[r2SCAN+SOC] VAu3 (Pm-3m), on the lattice of VPt3: net spin moment = 0.89 μ_B/atom
[PBEsol] FeRhAu (P4/nmm): net spin moment = 0.97 μ_B/atom